First-principles data

carbon in Fd-3m, oxygen–vacancy pair (Va<sub>C</sub>–O<sub>C</sub>), charge +1, spin 1/2, about Cs symmetry, nucleus: C with 4 C at 1.53 to 1.55 Å, 2.42 Å from the atom with the most spin, mean of 2 alike, the lower in isotropic coupling's size of 2 such / PBEsol on HSE06 geometries (remark: may be spin-contaminated) / carbon-13 contact hyperfine coupling: 22.5 MHz / ¹³C anisotropic hyperfine parameter b (A∥ = a + 2b): 3.63 MHz / Voronoi spin population of the atom: 0.028 electrons
4H-SiC in P63mc, Cl on C's site next to vanadium (V, which isn't a vacancy) on Si's site, 4H polytype, charge -1, spin 3/2, on the hexagonal site of C and the hexagonal site of Si, about Cs symmetry, nucleus: C with 4 Si at 1.87 to 1.91 Å, 4.53 Å from the atom with the most spin, mean of 3 alike / DD-PBE0 on HSE06 geometries / carbon-13 contact hyperfine coupling: 6.34 MHz / ¹³C anisotropic hyperfine parameter b (A∥ = a + 2b): 0.59 MHz / Voronoi spin population of the atom: 0.015 electrons
alpha-aluminum(III) oxide in R-3c, gallium–carbon defect pair (Ga<sub>Al</sub>–C<sub>Al</sub>), charge +3, spin 1, about C1 symmetry, nucleus: C with 3 O at 1.29 to 1.30 Å, part of the defect, 2.85 Å from the atom with the most spin / PBEsol on HSE06 geometries / carbon-13 contact hyperfine coupling: -0.29 MHz / ¹³C anisotropic hyperfine parameter b (A∥ = a + 2b): 0.41 MHz / Voronoi spin population of the atom: 0.001 electrons
m-zirconium(IV) oxide, hafnium–carbon defect pair (Hf<sub>Zr</sub>–C<sub>O</sub>), charge +1, spin 1/2, on the O site with 3 Zr at a mean 2.09 Å, about C1 symmetry, nucleus: C with 1 O at 1.44 Å, 1 Zr at 2.15 Å and 1 Hf at 2.22 Å, part of the defect and with the most spin / r2SCAN on HSE06 geometries (remark: in a test radical the isotropic part was over 25% off the all-electron value) / carbon-13 contact hyperfine coupling: 151 MHz / ¹³C anisotropic hyperfine parameter b (A∥ = a + 2b): 64.3 MHz